Computed values

According to HSE06 on r²SCAN geometries, an O atom (neighbours In at 2.01 Å (which has 4 O), In at 2.11 Å (4 O), In at 2.14 Å (6 O); 2.23 Å from the defect) at an O vacancy (charge +1; the missing O was bonded to 2 In and 1 Zn; nearest metals Zn at 1.9 Å, In at 2.3 Å, In at 2.5 Å, Ga at 3.1 Å and Ga at 3.8 Å) in low-density amorphous structure of InGaZnO4 at 5.24 grams per cubic centimetre (remark: not checked against measurements; a learned potential made the glass; this form is never the stable one in HSE06) has a ¹⁷O isotropic hyperfine coupling constant of -75.2 MHz, a smallest-magnitude ¹⁷O A-tensor principal component of -68.9 MHz, a ¹⁷O hyperfine principal value (intermediate in magnitude) of -69.8 MHz and a largest-magnitude principal value of the ¹⁷O hyperfine tensor of -86.9 MHz.